Simulation summary

DFT (PBE) run on CuGaPCl (space group R3m), +3% uniaxial strain along [0001] (remark: without LO-TO splitting) finished: highest zone-center phonon frequency = 383 cm⁻¹
DFT (r2SCAN) run on CeYNi₆B₄ (space group P6/mmm) (remark: doubtful: it includes the strain energy of another functional's geometry) finished: formation energy = -0.4 eV per atom